Simulation summary

Crystal; Theory; Pt-C distance (reacting bond in the first reactant) [Å]; Pt-C Mayer bond order (reacting bond in the first reactant); Hirshfeld charge on the Pt in the first reactant [e]; Ti-Cl distance (reacting bond in the second reactant) [Å]; Ti-Cl Mayer bond order (reacting bond in the second reactant); Hirshfeld charge on the Ti in the second reactant [e]
gas-phase methyl/chloride exchange between (CH3C5H4)Pt(CH3)3 and TiCl4, forming (CH3C5H4)Pt(CH3)2Cl and Ti(CH3)Cl3; ωB97X-D3(BJ); 2.05; 0.95; 0.49; 2.16; 1.20; 0.42